Simulation summary

With ωB97X-D3(BJ), we obtain for gaseous P(SiH3)3⁺ (doublet, cation of: tris(silyl)phosphine) a zero-point energy of 2.108 eV.